DFT results

compound  space group  case  method  remark  result
Co4NiSi10  C2/m  +1.6% uniaxial strain along [001]  DFT (PBE)  -  cell volume per atom 13 Å3/atom
TiSeTe  -  atomically thin sheet  DFT (PBE)  doubtful  ionization potential (IP) 5.1 eV
Cu$_2$ClI  R$\bar{3}$m, no. 166  -  GFN1-xTB (tight binding)  -  cell volume per atom 21 Å3/atom
AuGe$_2$ (gold germanide)  Fm$\bar{3}$m, no. 225  -  DFT (PBEsol)  -  electronic DOS in a window of about ±0.2 eV centered on the Fermi energy 0.524 states/eV per atom; average v$_F$ 8.689 10⁵ m/s; Drude ħω_p (rms average over x, y and z) 7.727 eV; ⟨ρλ⟩ (orientational average) 8.009 10⁻¹⁶ Ω m²
VSn$_4$S$_9$Se  P3m1, no. 156  -1.2% biaxial strain parallel to (0001)  PBE+D3(BJ)  -  electronic DOS in a window of about ±0.4 eV centered on the Fermi energy 0.172 states/eV per atom; spin polarization P close to the Fermi level 76.85 %; max. atomic spin moment m$_s$ 1.189 Bohr magnetons; E$_{strained}$ − E$_{unstrained}$ 2.879 meV/atom; average in-plane stress (tensile positive) -1.831 GPa
Si$_3$C  P$\bar{4}$m2, no. 115  +1.2% biaxial strain parallel to (001)  SevenNet-0 (machine-learned potential)  doubtful: it relaxed to a cell whose proportions differ from the given one's by over 8%  E$_{strained}$ − E$_{unstrained}$ 1.647 meV/atom; average in-plane stress (tensile positive) 1.532 GPa
SrFeCO$_2$  P4/mmm, no. 123  -3% uniaxial strain parallel to [001]  revTPSS  -  electronic DOS in a window of about ±0.2 eV centered on the Fermi energy 0.313 states/eV per atom; spin polarization P close to the Fermi level -1.86 %; max. atomic spin moment m$_s$ 1.970 Bohr magnetons
HfGeSi$_2$O$_8$  I$\bar{4}$m2, no. 119  -  WC  -  cell volume per atom 10 Å3/atom
Ti$_3$NbC$_4$ (titanium niobium carbide)  P$\bar{4}$3m, no. 215  -  GFN1-xTB (tight binding)  -  bulk modulus 181 GPa
Bi$_3$Sb$_3$SeS$_2$Te$_6$  -  atomically thin sheet, under an in-plane biaxial strain of -0.8%  DFT-LDA  doubtful  electron affinity 4.2 eV
YCuOS  Pmm2, no. 25  at 20 GPa  DFT (PBEsol)  -  relative change in volume ΔV/V$_0$ -14.07 %
In$_2$GeGa$_2$Te$_5$  R3m, no. 160  -0.5% biaxial strain parallel to (0001)  PET-OMat-S (machine-learned potential)  -  E$_{strained}$ − E$_{unstrained}$ 0.357 meV/atom; average in-plane stress (tensile positive) -0.388 GPa